amorphous carbon-doped silicon oxide (SiCOH) with a methyl/Si molar ratio of unity (represented by Si22C22O33H66), reaction Si-CH3 + NH3 → Si-NH2 + CH4 of one molecule with one Si-CH3 bond, pre-reaction complex at one 1.84 Å Si–C bond chosen for a low-energy transition state, attacked Si bonded to 3 O and 1 C, leaving C bonded to 3 H and 1 Si at 111°, 111° and 112° to that bond by r2SCAN+rVV10 (remark: the glass is a bond-switching model) => distance from the attacked Si to the leaving C 1.84 Å, distance from the attacked Si to the molecule's N 4.15 Å, distance from the molecule's N to the transferred H 1.02 Å, distance from the leaving C to the transferred H 3.42 Å
scission of surface-bound Ti(CH3)(NH3)Cl3 into surface-bound Ti(CH3)Cl3 and NH3 on the N/Ti termination of TiN(100) by optB88-vdW//rev-vdW-DF2 (remark: the same calculation in rev-vdW-DF2 missed its lab check; only an estimate, as no saddle converged) => activation barrier from the adsorbed reactant 0.74 eV
a-InGaZnO4 at a low density of 5.24 g/cm³, O atom (bonded to 2 Ga and 1 Zn; 3.61 Å from the defect) at an O vacancy (charge 0; the missing O was bonded to 1 In, 1 Ga and 1 Zn; nearest metals Zn at 1.6 Å, Ga at 1.8 Å, In at 2.5 Å, Zn at 2.6 Å and In at 3.1 Å) by HSE06 on r2SCAN geometries (remark: such values missed their lab check; a learned potential made the glass) => quadrupole coupling C_Q of ¹⁷O 4.95 MHz
cleavage of the Si-O bond in the hydrogen silsesquioxane model cluster SiH2(OSiH3)-OSiH3 by aqueous HF, explicit solvation by 3 further H2O, 1 mol dm⁻³ etchant, by an associative mechanism by LC-ωPBE-D3(BJ)/SMD//B3LYP-D4 (remark: this method missed its lab check) => Gibbs energy barrier at 25 °C (largest rise from the reactants or any minimum reached first) 50.9 kJ/mol, log10 of the Eyring rate per bond in s⁻¹ (25 °C, 1 mol/L of etchant) 3.9
oxygen interstitial (O_i) in a-In-Ga-Zn-O with In:Ga:Zn = 2:1:1, site relaxing to a peroxide at q = 0, d(O–In) = 2.25, 2.34 Å on the first O and 2.23, 2.29, 2.30 Å on the second by DD-PBE0 (remark: a learned potential made the glass; not checked against measurements, and a related check on crystals missed; one site in one model) => transition level below conduction band (0/-2) 1.07 eV, transition level above valence band (0/-2) 1.91 eV
a-Ga2O3, Ga atom (with a share of the trapped electrons; neighbours O at 1.90, 1.91 and 1.96 Å; nearest metal Ga at 2.49 Å; 1.59 Å from the defect) at an O vacancy holding one H (charge -1; as H on metal; the missing O was bonded to 3 Ga; nearest metals Ga at 1.6 Å, Ga at 1.6 Å, Ga at 2.1 Å, Ga at 3.3 Å and Ga at 3.4 Å) by DFT (r2SCAN) (remark: a learned potential made the glass; metals trap two of the electrons, and in HSE06 such forms are almost never as stable as charge +1) => gain of s electrons in the atom's sphere (relative to the same atom without the defect) 0.11
Σ3 (110) twist grain boundary in bcc Mo by r2SCAN + Landauer transport (remark: this method missed its lab check) => specific resistance 0.763 fΩ m², mean electron reflection probability 47.0 %, Landauer conductance per area 0.6152 ×10¹⁵ S/m²
HfCl4 on an initially clean TiO2(101) surface, anatase polymorph, adsorbed without dissociation, 0.86/nm² by r2SCAN+rVV10 => deformation energy of the surface 1.91 eV, deformation energy of the adsorbate 3.01 eV, interaction energy of the deformed adsorbate and surface -7.57 eV, nonlocal dispersion term of the adsorption energy -0.64 eV, zero-point energy change on adsorption 0.04 eV, highest harmonic wavenumber of the adsorbate 386 cm-1
alpha-Al2O3 [R-3c, No. 167], sodium substituting for aluminum (Na_Al), energetically preferred configuration in each charge state by DD-r2SCAN (remark: the supercell may bias an open shell's anisotropy; not checked against measurements) => slope of the formation energy with tensile biaxial strain in the (001) plane (charge -1, Fermi level at the valence band top) -331 meV/%, slope of the formation energy with tensile strain under uniaxial stress along [100] (charge -1, Fermi level at the valence band top, minimum over orientations) -143 meV/%, slope of the formation energy with tensile strain under uniaxial stress along [100] (charge -1, Fermi level at the valence band top, maximum over orientations) -90 meV/%
Pt single atom on free-standing 1H-phase MoS2 monolayer with one Re dopant occupying one Mo site by rev-vdW-DF2 on r2SCAN+rVV10 geometries (remark: the same calculation in r2SCAN+rVV10 missed its lab check; the top is a crossing of two electronic states) => energy relative to the free atom (at the transition state for passing through) 0.62 eV, energy relative to an adatom on the pristine sheet (at the transition state for passing through) 3.71 eV
Cu self-adatom at a close-packed step on Cu(100) by transition-state theory on PBEsol with r2SCAN+rVV10's prefactor (remark: the same calculation in r2SCAN+rVV10 missed its lab check on barriers) => rate per path of hopping on the terrace (25 °C) 100 s⁻¹, rate per path of hopping on the terrace (100 °C) 13000 s⁻¹, rate per path of hopping on the terrace (250 °C) 3.5e+06 s⁻¹, rate per path of hopping on the terrace (400 °C) 7.6e+07 s⁻¹
amorphous oxide with a metal composition of In:Ga:Zn = 1:4:1, Ga atom (bonded to 5 O at 1.84 to 2.15 Å), melt-quench model no. 2, without defects by HSE06 on r2SCAN geometries (remark: such values missed their lab check; a learned potential made the glass) => quadrupole coupling C_Q of ⁷¹Ga -20.5 MHz
otherwise hydrogen-terminated Ge(110) surface, band of the Ge-S stretch of SH bonded to Ge (one mode per cell) at the reacting site after the step H2S(g) → SH* + H* (at two bonded surface atoms (bare Ge and bare Ge)), cell area 1.4 nm² by r2SCAN+rVV10 (remark: the product may have lower forms) => mean length of the stretching bonds 2.256 Å, Cartesian force constant between the bond's two atoms (along the bond) 9.7 eV/Å²
aqueous cleavage of the Hf-O bond of Hf(OH)3-OY(OH)2(H2O) (a cluster model of doped or mixed HfO2) by OH⁻, 3 more waters included explicitly, 1 mol dm⁻³ etchant, proceeds by hydrolysis by r2SCAN-D4/SMD//B3LYP-D4 (remark: this method missed its lab check; the metal has fewer neighbors than in many solids, so may react far more easily than its film; the metal may hold too few waters; ωB97M-V's barriers on metals are below measured ones; forms with a further bridge, which can be much lower, were left out) => Gibbs energy barrier at 25 °C (largest rise from the reactants or any minimum reached first) 56.1 kJ/mol, log10 of the Eyring rate per bond in s⁻¹ (25 °C, 1 mol/L of etchant) 3.0
Mo(CO)2⁻ + Cl dissociation channel of electron attachment to an isolated MoCl(CO)2 molecule by B2GP-PLYP-D3(BJ)//ωB97X-D3(BJ) (remark: not checked against measurements; a ground state's spin is unsure) => thermochemical threshold energy at 0 K 2.82 eV
amorphous Si3N4 with 4.3 NH2 and 4.3 NH per nm², aniline adsorbed, 1.16 nm² cell by optB88-vdW//r2SCAN+rVV10 (remark: not checked against measurements; one patch of a glass that a learned potential made; the reference surface relaxed to a lower form; the slab has a lower form) => molecular adsorption energy (negative if bound) -0.97 eV
Si, interstitial oxygen next to nitrogen on a lattice site (O_i–N_Si), charge 0, spin 1/2, about C1 symmetry, nucleus: Si with 4 Si at 2.35 to 2.36 Å, 5.81 Å from the atom with the most spin by PBEsol on HSE06 geometries (remark: the isotropic part lacks core polarization) => isotropic ²⁹Si hyperfine coupling a -17.9 MHz, axial ²⁹Si hyperfine coupling b (A∥ = a + 2b) -1.92 MHz
monoclinic P2W, crystal structure from r²SCAN, cell edges b, c, a in order of increasing length by DFT (r2SCAN) => product ρλ of resistivity and mean free path (constant mean free path, from the conductivity's mean over directions) 27.1 ×10⁻¹⁶ Ω m²
Br substituting for S in free-standing monolayer 2H-WS2 by rev-vdW-DF2 (remark: not checked against measurements) => formation energy when neutral (from solid Br and α-S) 2.25 eV
amorphous oxide with a metal composition of In:Ga:Zn = 1:1:4, Zn atom (with a share of the trapped electrons; neighbours O at 1.90, 2.03 and 2.14 Å; nearest metal In at 2.45 Å; 2.64 Å from the defect) at interstitial H (charge -1; as a hydroxyl; nearest metals Ga at 2.5 Å, Zn at 2.6 Å, Zn at 2.6 Å, In at 2.6 Å and Zn at 2.7 Å) by LAK on r2SCAN geometries (remark: such values missed their lab check; a learned potential made the glass; it may ionize in a larger cell; metals trap two of the electrons, and in HSE06 such forms are almost never as stable as charge +1) => quadrupole coupling C_Q of ⁶⁷Zn -31.2 MHz, field-gradient asymmetry η 0.65
In dangling bond (backed by two As and two O) near the interface of Al2O3 on In-terminated InAs(001), 1.0 Å into the InAs from interface 1, the upper cation-terminated (001) face of InAs against Al2O3, total charge 0, reaction: In• + H2 → In-H + H by LC-ωPBE (remark: one path at one site in one model; the released atom ends up bonded, not free; may include a change elsewhere in the stack; a carrier stays in the bands, so the reacting atoms have another charge; not checked against measurements) => forward barrier 1.54 eV, reverse barrier 1.38 eV, reaction energy (final less initial state) 0.16 eV
surface-bound NO on the mixed Hf/N-terminated (100) plane of HfN, surface cell area 1.03 nm² by r2SCAN+rVV10//rev-vdW-DF2 (remark: not checked against measurements; the surface itself rearranges; may be too high, as it was run without spin) => mean adsorption energy per adsorbate (negative if bound) (6.8 per nm²) -2.90 eV
the gas-phase dissociative electron attachment e⁻ + IrOI → IrI⁻ + O by ωB97M-V//ωB97X-D3(BJ) (remark: not checked against measurements; a ground state's spin is unsure; spin-contaminated) => thermochemical threshold energy at 0 K 2.73 eV
gas-phase reaction Ca(OEt)2 → Ca(OEt) + OEt by a collision-limit estimate on ωB97M(2)//PBE0-D3(BJ) (remark: not checked against measurements) => log10 of an upper bound on the high-pressure rate constant in s⁻¹ (200 °C) -24.9, log10 of an upper bound on the high-pressure rate constant in s⁻¹ (300 °C) -17.3, log10 of an upper bound on the high-pressure rate constant in s⁻¹ (400 °C) -12.0
2L MoS2 (3R, AbA/BcB), under 0.5 GPa of vertical compressive stress, atomic planes lettered upward, capitals mark anions by rev-vdW-DF2 (remark: not checked against measurements; sensitive to the choice of valence shells) => interlayer spacing between the facing atomic planes 2.959 Å
clean Ge(001)-(2×1), reaction 2 As (top layer) → As2(g) + a dimer vacancy (desorption of a group V dimer) at the two atoms of one dimer (bare As and bare As), 2.56 nm² surface cell by r2SCAN+rVV10 (remark: not checked against measurements) => reaction energy (to the separated products) 4.69 eV
methylated a-SiO2 representing SiOCH, with surface densities of 2.8 nm⁻² for Si-CH3 and 1.4 nm⁻² for OH, pentanenitrile adsorbed, 1.45 nm² supercell by r2SCAN+rVV10 (remark: one patch of a glass that a learned potential made; the slab may have a lower form) => change in the cell's dipole moment on adsorption (positive if its positive end points outward) -0.10 e Å, zero-point correction to the adsorption energy 0.04 eV, harmonic entropy of adsorption (250 °C, 1 bar) -180 J/(mol K)
wurtzite-structure GaN containing 12.5 at.% lithium and 25 at.% titanium relative to total cations, σ = 0, single SQS configuration, Ga30Ti12Li6N48 by DFT-PBEsol (remark: not checked against measurements) => static permittivity perpendicular to c (at fixed strain) 12.21, static permittivity along c (at fixed strain) 17.20
the aqueous cleavage of the Si-N bond of SiF3-N(SiH3)2 (a cluster model of silicon nitride) by water (helped by F⁻), 3 further explicit waters, etchant at 1 mol/L, a second alternative to the lowest path found, associative path by PBE0-D3(BJ)/SMD//B3LYP-D4 (remark: this method missed its lab check; rough, as a constrained structure stands in for a saddle; ωB97M-V's Si-N barriers are far below those from measured etch rates) => Gibbs energy barrier at 25 °C (largest rise from the reactants or any minimum reached first) 67.2 kJ/mol
a-Ga-Zn-O (cation ratio Ga:Zn = 2:1), O atom (bonded to 3 Ga; 2.60 Å from the defect) at an O vacancy holding one H (charge -1; as H on metal; the missing O was bonded to 2 Ga and 2 Zn; nearest metals Ga at 1.1 Å, Ga at 1.7 Å, Zn at 2.5 Å, Ga at 3.2 Å and Zn at 3.4 Å) by LAK on r2SCAN geometries (remark: such values missed their lab check; a learned potential made the glass; metals trap two of the electrons, and in HSE06 such forms are almost never as stable as charge +1; includes a lasting rearrangement of the glass) => quadrupole coupling C_Q of ¹⁷O 4.93 MHz
gas-phase ion-pair formation e⁻ + Hf(NMe2)3(OH) → Hf(NMe2)3⁺ + OH⁻ + e⁻ by PBE0-D3(BJ)//ωB97X-D3(BJ) (remark: not checked against measurements) => thermochemical threshold energy at 0 K 9.26 eV
gaseous AlMe2Br, name: bromodimethylaluminium by ωB97M-V//ωB97X-D3(BJ) => root-mean-square radius of the extra electron's orbital in the relaxed anion 2.3 Å